optB88-vdW//rev-vdW-DF2 gives CH3CHI on CH2CHCH2-precovered Ir(111) (2.9 CH2CHCH2/nm²) (lateral cell area: 1.03 nm²) (remark: the same calculation in rev-vdW-DF2 missed its lab check on clean surfaces) a formation energy taking CH4(g), HI(g) and H2(g) as reference states of 0.84 eV.